First-principles data

CaCu₈As₄ (I4/m) by optPBE-vdW (remark: doubtful: it includes the strain energy of another functional's geometry) → ΔE_f -0.13 eV per atom
Ti₃Ir₂NiGa₃ (P6̄2m) by r2SCAN → ΔE_f -0.81 eV per atom